r²SCAN+rVV10//rev-vdW-DF2 run on adlayer of WCp on W(110), in-plane cell area 1.78 nm² (remark: not checked against measurements; at best metastable in rev-vdW-DF2) finished: E_f per adsorbate at 4.5 nm⁻² (average, referenced to W(s), CH4(g) and H2(g)) = 5.61 eV